DFT results

## HfMoC<sub>2</sub> [R3m]
r²SCAN results
sunlight absorbed by an opaque piece: 51 %
daylight through a 10 nm film: 15 %
width of hyperbolic range: 0.00 eV
mean interband ε2 from 800 to 2500 nm: 7.1

## Y<sub>4</sub>Ni<sub>4</sub>Bi<sub>3</sub>Sb<sub>5</sub> [P-4m2]
r²SCAN results
wavelength (dip in reflectance): 600 nm
reflectance (dip in reflectance): 44 %

## Mg<sub>30</sub>NiMnO<sub>32</sub> [P4/mmm]
r²SCAN+U results
volume: 9.3 Å³ per atom

## Ba<sub>2</sub>MnZrSe<sub>5</sub> [Cmc2<sub>1</sub>]
r²SCAN+rVV10 results
net moment: 0.00 μB per atom

## WCoNi<sub>4</sub> [C2/m]
r²SCAN results
shear modulus: 104 GPa
Young's modulus: 274 GPa
Poisson ratio: 0.32
density: 11.7 g/cm³
hydrostatic bulk modulus: 247 GPa
universal anisotropy index: 1.6

## W<sub>4</sub>Cr<sub>2</sub>Al<sub>3</sub>C<sub>3</sub> [C2/c]
r²SCAN results
energy of formation: -0.06 eV per atom

## Ca<sub>5</sub>PbS<sub>6</sub> [C2/m]
r²SCAN results
mean electron mass: 0.49 electron masses

## Sr2PtAl [Amm2]
r²SCAN results
field gradient Vzz (Al): 2.58 ×10²¹ V/m²
field gradient's asymmetry (Al): 0.65
quadrupole coupling size (Al): 9.13 MHz
highest NQR line (Al): 2.56 MHz

## Sc<sub>2</sub>Cu<sub>4</sub>Be<sub>3</sub> [Fmmm]
r²SCAN results
unscreened plasma energy of free electrons: 4.67 eV
least unscreened plasma energy over polarisations: 4.49 eV
lowest plasmon: 15.30 eV
plasmonic quality −ε1/ε2 at 633 nm: 0.55
sunlight absorbed by an opaque piece: 39 %
daylight through a 10 nm film: 36 %

## TiRuZn [I4mm]
r²SCAN results
mean Bader charge (Ti): 1.39 e
mean Bader charge (Ru): -1.20 e
mean Bader charge (Zn): -0.20 e

## Tl<sub>3</sub>Pu<sub>2</sub>HfSe<sub>6</sub> [C2/m]
r²SCAN+rVV10 results
electrons per atom (filled shells, Tl 6s): 1.9
band centre from the Fermi level (filled shells, Tl 6s): -5.99 eV
electrons per atom (filled shells, Tl 6p): 0.9
electrons per atom (filled shells, Pu 6d): 1.9
electrons per atom (filled shells, Pu 5f): 5.5
band centre from the Fermi level (filled shells, Pu 5f): -0.91 eV

## Lu<sub>4</sub>(Te<sub>4</sub>O<sub>10</sub>)(SO<sub>4</sub>)<sub>4</sub> [P-1]
r²SCAN shifted to the HSE06 gap results
refractive index at 589 nm (at 30° from b): 1.77
refractive index at 589 nm (at 17° from a): 1.83
refractive index at 589 nm (at 10° from c): 1.87

## Pa<sub>8</sub>ZrS<sub>17</sub> [C2/m]
r²SCAN results
mean Bader charge (Pa): 2.21 e
mean Bader charge (Zr): 2.08 e
mean Bader charge (S): -1.16 e

## ZrAu<sub>2</sub>Zn<sub>3</sub> [P6/mmm]
r²SCAN results
states at the Fermi level per eV per atom of its element (Zr 4d): 0.96
states at the Fermi level per eV per atom of its element (Au 5d): 0.078
states at the Fermi level per eV per atom of its element (Zn 3d): 0.006

## KLiTlI<sub>3</sub> [P2<sub>1</sub>/m]
r²SCAN+rVV10 results
computed least direct gap: 3.71 eV
computed band gap with spin-orbit coupling: 3.26 eV

## Si-III
r²SCAN results
electrons per atom (filled shells, Si 3p): 2.8
band centre from the Fermi level (filled shells, Si 3p): -4.14 eV

## BaAmVO4 [I4mm]
r²SCAN+U results
sizes of spin moments (with spin-orbit coupling, Am): 5.55 μB
sizes of spin moments (with spin-orbit coupling, V): 1.33 μB
net spin moment (with spin-orbit coupling): 7.84 μB per formula unit

## C<sub>14</sub>H<sub>10</sub>F<sub>6</sub>N<sub>6</sub> [C2/c]
r²SCAN+rVV10 results
electron density of states mass: 5.6 m_e
effective density of conduction states at 300 K: 3.3e+20 per cm³
distance to the next conduction band: 0.03 eV
hole mass: 3.8 m_e
hole density of states mass: 5.3 m_e
effective density of valence states at 300 K: 3.1e+20 per cm³

## EuAl<sub>2</sub>Si<sub>2</sub> [P-3m1]
r²SCAN results
interband ε2 (0.5 eV): 16
interband ε2 (0.75 eV): 8.8
interband ε2 (1 eV): 10
interband ε2 (1.25 eV): 9.9
interband ε2 (1.5 eV): 11
interband ε2 (2 eV): 10

## BaS<sub>4</sub>O<sub>13</sub> [C2/c]
HSE results
computed least direct gap: 7.05 eV
computed band gap with spin-orbit coupling: 7.05 eV

## Cs<sub>2</sub>PtICl<sub>3</sub> [Amm2]
r²SCAN+rVV10 results
electron mass (along c): 0.47 m_e
electron mass (along b): 0.78 m_e
electron mass (along a): 11 m_e

## La5Rh2In2 [Cmce]
r²SCAN results
plasma frequency: 2.12 eV
rms Fermi velocity: 2.64 ×10⁵ m/s
resistivity times mean free path: 30.6 ×10⁻¹⁶ Ω m²
lowest plasma frequency: 1.88 eV
highest plasma frequency: 2.52 eV
resistivity times mean free path along best axis: 22.0 ×10⁻¹⁶ Ω m²

## LaIr<sub>2</sub>GaSi [P4/nmm]
r²SCAN results
nearest neighbours (Ir–Si): 2.42 Å
nearest neighbours (Ir–Ga): 2.58 Å
nearest neighbours (La–Ir): 3.14 Å

## Cs<sub>2</sub>LiAsBr<sub>6</sub> [Fm-3m]
r²SCAN+rVV10 shifted to the HSE06 gap results
onset of direct absorption at 10 per μm: 3.49 eV
direct absorption at 589 nm: 0.00 per μm
efficiency of an ideal solar cell 0.5 μm thick by direct absorption: 1.2 %